Simulation summary

Measurements on Ni3Al (Pm-3m) at ambient pressure find a saturation moment per atom of 0.0563 μB (magnetization measurement). According to r2SCAN, L12 Ni3Al (pressure: 16 GPa) has a magnetization M of 0.2 μ_B/atom.

At the MACE-MPA-0 (machine-learned potential) level, orthorhombic MgCoGeO4 [Imma, orthorhombic] ((010) plane strained biaxially by +0.5%) shows an average volume per atom of 11 Å³ per atom.

According to PBE, orthorhombic VNbO4 [Cmmm, orthorhombic] (pressure: 4 GPa) has a lattice parameter a of 6.586 Å, a cell length b of 6.680 Å, a unit-cell edge length c of 2.985 Å, a ρ of 5.256 g cm⁻³, an average nearest-neighbor distance of 1.987 Å and a mean V-site bond distance (CN = 6) of 1.985 Å.

According to SevenNet-l3i5 (machine-learned potential), tetragonal Ba2GaSbO6 [P4/mmm, tetragonal] has a ΔHf of -2.1 eV per atom.